Computed values

Formula; Symmetry; System; Method; Remark; Result
molybdenum ditelluride (MoTe2); -; sheet, uniaxial strain of -0.8% in the sheet plane, transverse to the shortest primitive vector; Stillinger-Weber (force field); -; "strain energy Es 0.598 meV/atom; σ2D (uniaxial, tensile positive) -0.649 N/m"
TiTaO4; I-4m2, tetragonal; +2% strain along [100], no Poisson relaxation; MACE-MPA-0 (machine-learned potential); -; "strain energy Es 3.381 meV/atom; uniaxial stress σ (positive in tension) 4.362 GPa"
WMo7N8; Cm, monoclinic; biaxial ε∥ = +1.5%, (010) plane; SevenNet-0 (machine-learned potential); -; "strain energy Es 8.429 meV/atom; average in-plane stress (tensile positive) 8.704 GPa"
RuCo2Cu; C2/m, monoclinic; under uniaxial strain of +3.6% in the [010] direction; SevenNet-0 (machine-learned potential); not the ground state; "strain energy Es 5.284 meV/atom; uniaxial stress σ (positive in tension) 3.787 GPa"
Ba2PdO3; Immm, orthorhombic; biaxial ε∥ = +1.5%, (001) plane; MACE-MPA-0 (machine-learned potential); -; "strain energy Es 3.215 meV/atom; average in-plane stress (tensile positive) 1.827 GPa"
orthorhombic perovskite barium metaplumbate; -; under uniaxial strain of +0.5% in the [100] direction; PET-OMAD-S (machine-learned potential); -; "strain energy Es 0.162 meV/atom; uniaxial stress σ (positive in tension) 0.664 GPa"
zinc-blende ZnS; -; +1.5% strain along [111], no Poisson relaxation; MS2; -; "strain energy Es 1.724 meV/atom; uniaxial stress σ (positive in tension) 2.085 GPa"
Hf3SnO8; Amm2, orthorhombic; ε_biax = +3.6% in the (001) plane, all other strains zero; LDA; -; "strain energy Es 50.02 meV/atom; average in-plane stress (tensile positive) 19.65 GPa"
Pb6Sn2Se3Te5; Amm2, orthorhombic; biaxial ε∥ = +0.5%, (001) plane; GFN1-xTB (tight binding); -; "strain energy Es 1.274 meV/atom; average in-plane stress (tensile positive) 1.470 GPa"
ZrHfO4; P-4m2, tetragonal; biaxial ε∥ = +2%, (001) plane; rev-vdW-DF2; -; "strain energy Es 15.73 meV/atom; average in-plane stress (tensile positive) 10.95 GPa"
Ruddlesden-Popper Sr2TiO4; I4/mmm; +0.75% biaxial strain in the (100) plane; rigid-ion Morse (force field); -; "strain energy Es 0.989 meV/atom; average in-plane stress (tensile positive) 1.506 GPa"
MoReS4; -; sheet, biaxial in-plane strain ε = -1.6%; MACE-MPA-0 (machine-learned potential); -; "strain energy Es 9.982 meV/atom; avg. in-plane σ2D (tension > 0) -3.393 N/m"
AuInO3; C2/c, monoclinic; biaxial ε∥ = -1%, (010) plane; PET-MAD-S 1.6 (machine-learned potential); -; "strain energy Es 1.689 meV/atom; average in-plane stress (tensile positive) -2.117 GPa"
Ga4PAsSb2; P1; +2.25% uniaxial strain along [100]; PET-OMat-S (machine-learned potential); -; "strain energy Es 3.554 meV/atom; uniaxial stress σ (positive in tension) 1.936 GPa"
NiAlF5; C2/m; +1.6% biaxial strain in the (001) plane; CHGNet 0.3.0 (machine-learned potential); -; "strain energy Es 4.026 meV/atom; average in-plane stress (tensile positive) 3.233 GPa"
WTi3O8; C2/m, monoclinic; biaxial ε∥ = +1%, (001) plane; PET-OMat-S (machine-learned potential); -; "strain energy Es 1.914 meV/atom; average in-plane stress (tensile positive) 2.780 GPa"
GaBP2; R3m, rhombohedral; biaxial ε∥ = +2%, (0001) plane; r²SCAN; -; "strain energy Es 9.404 meV/atom; average in-plane stress (tensile positive) 4.594 GPa"
Hg2ZnTe3; Imm2; -2.25% uniaxial strain along [100]; MACE-MPA-0 (machine-learned potential); -; "strain energy Es 2.401 meV/atom; uniaxial stress σ (positive in tension) -0.991 GPa"
ScInN2; P-3m1; +2.4% uniaxial strain along [0001]; PET-MAD-S 1.6 (machine-learned potential); -; "strain energy Es 7.711 meV/atom; uniaxial stress σ (positive in tension) 8.548 GPa"
MgNi2-type TiCo2; -; under uniaxial strain of -1% in the [0001] direction; SevenNet-l3i5 (machine-learned potential); -; "strain energy Es 0.769 meV/atom; uniaxial stress σ (positive in tension) -1.991 GPa"
Li16Nb2N8O; R-3, rhombohedral; biaxial ε∥ = +0.75%, (11-20) plane; PBE; -; "strain energy Es 0.522 meV/atom; average in-plane stress (tensile positive) 1.213 GPa"
zinc oxide (ZnO); F-43m, cubic; biaxial ε∥ = -1.5%, (111) plane; r²SCAN; -; "strain energy Es 4.273 meV/atom; average in-plane stress (tensile positive) -3.845 GPa"
AgTe2Se; I4/mmm, tetragonal; under uniaxial strain of -3% in the [001] direction; PBEsol; doubtful; strain energy Es 6.031 meV/atom
Ge2ZrTiO6; R3m, rhombohedral; +2.4% strain along [0001], no Poisson relaxation; PBEsol; -; "strain energy Es 2.664 meV/atom; uniaxial stress σ (positive in tension) 3.053 GPa"
YBiSbO4Br; I4/mmm, tetragonal; biaxial ε∥ = +1.5%, (001) plane; PET-OMat-S (machine-learned potential); -; "strain energy Es 5.270 meV/atom; average in-plane stress (tensile positive) 3.193 GPa"
titanium orthosilicate (TiSiO4); Pnc2, orthorhombic; biaxial ε∥ = -1%, (001) plane; rigid-ion Morse (force field); doubtful: it relaxed to a cell whose proportions differ from the given one's by over 8%; "strain energy Es 3.006 meV/atom; average in-plane stress (tensile positive) -4.953 GPa"
AuSn8Sb; C222, orthorhombic; biaxial ε∥ = +1.5%, (100) plane; PET-OMAD-S (machine-learned potential); -; "strain energy Es 2.075 meV/atom; average in-plane stress (tensile positive) 0.816 GPa"
CoNiGe2; Pmc2_1, orthorhombic; shear strain of +2.25% between the [100] and [010] directions; MACE-MPA-0 (machine-learned potential); -; "strain energy Es 1.914 meV/atom; shear stress σs 2.017 GPa"
BeGa2O4; P2_1/m, monoclinic; biaxial ε∥ = +3.6%, (001) plane; PBE; -; "strain energy Es 18.85 meV/atom; average in-plane stress (tensile positive) 7.051 GPa"
Sn3Ge5; Pm, monoclinic; biaxial ε∥ = +0.5%, (001) plane; PET-OMAD-S (machine-learned potential); -; "strain energy Es 0.423 meV/atom; average in-plane stress (tensile positive) 0.484 GPa"
CsPbSnI5; Fmmm; +1% uniaxial strain along [010]; PBE; -; "strain energy Es 0.284 meV/atom; uniaxial stress σ (positive in tension) 0.210 GPa"
CdZn6Se3Te4; R3m, rhombohedral; biaxial ε∥ = +2%, (0001) plane; PET-MAD-S 1.6 (machine-learned potential); -; "strain energy Es 6.482 meV/atom; average in-plane stress (tensile positive) 1.882 GPa"